Formula  System  Method  Remark  Result
(101) surface of α-cristobalite SiO2 with a single-silanol density of 4.9 nm⁻²  C atom (in C7H11NZr; bonded to H, 2 C and Zr; one of 5 alike) of the adsorbed product of the step O-Zr(C5H5)(NMe2)2* + H → O-Zr(C5H5)(NMe2)* + HNMe2 (earlier: ZrCp(NMe2)3 binds at O-H and loses NMe2 as HNMe2), surface coverage 0.61 nm⁻²  r²SCAN+rVV10  the product may have lower forms  internuclear distance of the carbon-hydrogen bond 1.08 Å; smallest bond length d(C–C) 1.42 Å; longest C–C bond length 1.43 Å; internuclear distance of the carbon-zirconium bond 2.45 Å; Δz above the uppermost heavy atom of the adsorbate-free surface 3.4 Å
otherwise H-covered GaN(0001)  reaction AlCl3(g) + NH2* → NH(AlCl2)* + HCl(g) (exchange with a surface group; the two bonds swap partners) at a surface Ga atom, H on three top atoms in four, a neighbouring Ga bears H, 1.05 nm² cell  r²SCAN+rVV10  not checked against measurements; the surface rearranged as it relaxed  adsorption energy before reaction (negative if bound) -2.72 eV; reaction energy ΔE, separated reactants → separated products -0.46 eV; reaction energy to the adsorbed product state, referenced to the separated reactants, before desorption -0.72 eV; desorption energy of the gas-phase product 0.26 eV